According to r²SCAN, SrZrCu2Zn2 [P-3m1] has a ΔEf of -0.22 eV per atom.
At the PBEsol level, GaAlB2Sb4 [Pmm2] shows a bulk modulus B of 72 GPa.
According to r²SCAN, MoN2 [P63/mmc] (at 7.5 GPa) has a V/N of 9.3 Å³/atom.
According to HSE06, BaNiO3 [P63mc] (+3% uniaxial strain along [11-20], other dimensions held) has a calculated energy gap of 3.24 eV.
At the r2SCAN+rVV10 level, Ru2AlCu [R-3m] shows a N(E) within ~0.2 eV of EF of 0.938 states/eV per atom and an average electron speed at the Fermi level of 2.665 10⁵ m/s.
At the r²SCAN level, SrSc2ZrO6 [P-3m1] shows an elastic constant C13 of 116.8 GPa, an elastic constant C33 of 260.0 GPa, an elastic constant C44 of 53.78 GPa, a Poisson's ratio (Hill) of 0.342, a longitudinal sound velocity vl (polycrystalline) of 7.121 km s⁻¹ and an aggregate shear-wave velocity VS of 3.492 km s⁻¹.
According to HSE06, RuW2N3 [R32] has a N(E) within ~0.4 eV of EF of 0.406 states/eV per atom.
According to PBEsol, silicon(IV) selenide [I-42d] (on the lattice of GeSe2) has a calculated energy gap of 2.27 eV. In experiments on unstrained SiSe2 (phase not stated), the band gap is 2.4 eV.